{"formula": "Ga2O3 in the amorphous state", "case": "108 O atoms, melt-quench model no. 7, without defects", "xc": "DFT-r2SCAN", "remark": "not checked against measurements; a learned potential made the glass", "SD over atoms of the O 1s chemical shift (initial state) [eV]": 0.42, "minimum initial-state O 1s binding energy shift relative to the mean [eV]": -1.11, "highest initial-state O 1s binding energy minus the mean for the same atoms [eV]": 0.90}